Simulation summary

[r²SCAN+U] Ba7CaW16O48 in C2/m: rigidity modulus = 33 GPa, elastic modulus = 88 GPa
[r²SCAN] Ga3Ni7 in C2/m, No. 12: rigidity modulus = 79 GPa, elastic modulus = 209 GPa
[r²SCAN+U] MnNa2O4Sn in P2/c, No. 13: rigidity modulus = 62 GPa, elastic modulus = 156 GPa
[r²SCAN] Bi2O12S3 in C2/c, No. 15: rigidity modulus = 28 GPa, elastic modulus = 69 GPa
[r²SCAN] CaV2O4 in Pnma: rigidity modulus = 102 GPa, elastic modulus = 258 GPa
[r²SCAN+rVV10] Te3Tl2 in Cc, No. 9: rigidity modulus = 8 GPa, elastic modulus = 21 GPa
[r²SCAN+rVV10] Nd3Sb2Se in Immm, No. 71: rigidity modulus = 40 GPa, elastic modulus = 101 GPa
[r²SCAN] NbPtSi in Pnma, No. 62: rigidity modulus = 91 GPa, elastic modulus = 241 GPa
[r²SCAN] S4SnY6 in Cmcm, No. 63: rigidity modulus = 42 GPa, elastic modulus = 108 GPa
[r²SCAN] GeNiZr2 in P21/m, No. 11: rigidity modulus = 66 GPa, elastic modulus = 171 GPa
[r²SCAN+rVV10] permingeatite (Cu3SbSe4): rigidity modulus = 23 GPa, elastic modulus = 62 GPa [observed: shear modulus = 19 GPa (298 K), Young's modulus = 53 GPa (298 K)]
[r²SCAN+rVV10] C4H10N2S in P21/c, No. 14: rigidity modulus = 4 GPa, elastic modulus = 11 GPa